Simulation summary

## ScCoGa5 (P4/mmm)
GGA-PBE results
ΔE_f: -0.45 eV per atom

## cubic V6FePt (Pm-3)
GGA-PBE results
DOS near E_F (about ±0.2 eV): 0.745 states/eV per atom

## trigonal Bi6Te5Se (P3m1)
LDA results
ΔE_f: -0.20 eV per atom

## cubic V6GaSn (Pm-3), spins alternating (111) planes
LDA results
DOS near E_F (about ±0.2 eV): 1.667 states/eV per atom
maximum local spin moment: 0.000 μ_B